DFT results

With optB88-vdW, we obtain for WMoSe2Te2 (P-6m2) (+2.25% uniaxial strain along [1-100]) a volume of 24.3 Å³ per atom. With PBEsol, we obtain for ordered Mg$_{0.5}$Cd$_{0.5}$GeP$_{2}$ (I-4) (under biaxial strain of -2.4% in the (001) plane) a volume of 21.6 Å³ per atom. Calculations on BaSrZrSnO6 (F-43m) with PW91 yield a volume of 14.5 Å³ per atom. Calculations on KCu$_{4}$In$_{6}$ (P-6m2) with r2SCAN yield a density of 7.142 g/cm³, a mean distance to the nearest neighbour of 2.781 Å, a lattice constant a of 7.777 Å, a lattice constant c of 4.360 Å and a mean distance from the Cu site to its first shell of neighbours of 2.760 Å. With PBE+D3(BJ), we obtain for As2Te2S (R3m) a calculated band gap of 0.29 eV. Calculations on Ti2WN3 (I4/mmm) with PET-OMAD-S (machine-learned potential) yield a lowest optical phonon at the zone centre (negative if imaginary) of -54.96 cm⁻¹. With PBE, we obtain for silica (Pna2$_{1}$) (+3% equibiaxial strain in (001), other strain components zero) an energy relative to the unstrained cell of 4.278 meV/atom and a mean in-plane stress, positive in tension of 1.604 GPa. Calculations on chromium disilicide (P6$_{4}$22) with HSE06 (remark: doubtful: it includes the strain energy of another functional's geometry) yield an energy relative to the P6222 structure of 0.02 meV/atom. Calculations on ordered InP$_{0.4}$As$_{0.6}$ (R3m) (under biaxial strain of +0.75% in the (11-20) plane) with GFN1-xTB (tight binding) yield a volume of 27.6 Å³ per atom. With PBEsol, we obtain for In$_{3}$PAs$_{2}$ (I-4m2) a bulk modulus of 59 GPa. Calculations on Nb$_{4}$P$_{2}$O (P-6m2) with MS2 yield a volume of 15.6 Å³ per atom. Calculations on Sr$_{3}$SnTi$_{2}$O$_{9}$ (P4/mmm) with rigid-ion Morse (force field) yield a bulk modulus of 163 GPa. With PBEsol+D3(BJ), we obtain for ordered SnS$_{1.5}$Se$_{0.5}$ (P3m1) (+1% equibiaxial strain in (0001), other strain components zero) an energy relative to the unstrained cell of 1.894 meV/atom and a mean in-plane stress, positive in tension of 1.609 GPa. With r2SCAN, we obtain for PdNi (Pm-3m) (remark: doubtful: it includes the strain energy of another functional's geometry) a formation energy of 0.07 eV per atom. With PBE, we obtain for ordered Si$_{0.5}$Ge$_{0.375}$Sn$_{0.125}$ (Cm) (under uniaxial strain of +2.4% in the [010] direction) a volume of 23.7 Å³ per atom. Calculations on an atomically thin sheet of HfPtSe$_{3}$Te (biaxially strained in plane by +1.6%) with PBEsol yield an energy relative to the unstrained cell of 3.953 meV/atom and a mean in-plane stress, positive in tension of 1.096 N/m. Calculations on PbFe$_{2}$SnO$_{6}$ (R3) (under uniaxial strain of -1.6% in the [0001] direction) with PET-OMat-S (machine-learned potential) yield a volume of 12.4 Å³ per atom. With PET-OMAD-S+D3(BJ) (machine-learned potential), we obtain for YSc$_{2}$InN$_{4}$ (R-3m) a volume of 12.0 Å³ per atom. With MACE-MPA-0 (machine-learned potential), we obtain for MgZnO2 (Pmn21) (-3% uniaxial strain along [010]) (remark: without LO-TO splitting) a highest zone-center phonon frequency of 523 cm⁻¹. Calculations on Ge$_{5}$C$_{7}$ (P3m1) with rVV10 yield a density of states within about 0.4 eV of the Fermi level of 0.146 states/eV per atom. Calculations on ordered Ge$_{0.5}$Si$_{0.5}$O$_{2}$ (Cmmm) with PBEsol yield a lowest optical phonon at the zone centre (negative if imaginary) of 181.3 cm⁻¹. With HSE06, we obtain for an atomically thin sheet of ordered ZrSeTe$_{0.25}$S$_{0.75}$ a calculated smallest direct gap of 0.968 eV. With PET-OMAD-S+D3(BJ) (machine-learned potential), we obtain for KAgZrS$_{3}$ (Cmcm) a lowest optical phonon at the zone centre (negative if imaginary) of 54.19 cm⁻¹. With PBE+D3, we obtain for ordered Mg$_{0.25}$Cd$_{0.75}$Te (P3m1) (under uniaxial strain of +2% in the [11-20] direction) an energy relative to the unstrained cell of 1.651 meV/atom and a uniaxial stress, positive in tension of 0.606 GPa. With LDA, we obtain for antimony selenide (Pnma) a calculated smallest direct gap of 0.733 eV. Experimentally, Sb2Se3 (Pnma) has a smallest direct gap of 1.17 eV (orthorhombic, 298 K). With LDA, we obtain for Mg2Cd2ZnHgTe6 (C2) (-0.5% biaxial strain in the (100) plane) a calculated smallest direct gap of 0.908 eV. Calculations on NbMo (Cmmm) (+3% equibiaxial strain in (100), other strain components zero) with r2SCAN yield a density of states within about 0.2 eV of the Fermi level of 0.718 states/eV per atom, a mean Fermi velocity of 6.774 10⁵ m/s, an energy relative to the unstrained cell of 44.92 meV/atom and a mean in-plane stress, positive in tension of 13.79 GPa. Calculations on Zr$_{4}$C$_{3}$N (R-3m) (under biaxial strain of -2.25% in the (0001) plane) with PBEsol yield a density of states within about 0.2 eV of the Fermi level of 0.188 states/eV per atom, an energy relative to the unstrained cell of 22.22 meV/atom and a mean in-plane stress, positive in tension of -12.77 GPa. With LDA, we obtain for trimolybdenum phosphide (I-42m) a density of states within about 0.4 eV of the Fermi level of 0.712 states/eV per atom. With PBEsol, we obtain for CdZn$_{2}$O$_{3}$ (P6$_{3}$mc) an elastic constant C44 of 21.26 GPa. With PBE, we obtain for SrPbHf2O6 (Pmm2) (-1.5% biaxial strain in the (001) plane) a volume of 14.2 Å³ per atom. Calculations on ordered Ta$_{0.5}$Nb$_{0.5}$As$_{0.5}$P$_{0.5}$ (Cm) (under biaxial strain of -0.75% in the (010) plane) with PBE yield a density of states within about 0.2 eV of the Fermi level of 0.159 states/eV per atom, an energy relative to the unstrained cell of 1.639 meV/atom and a mean in-plane stress, positive in tension of -1.987 GPa.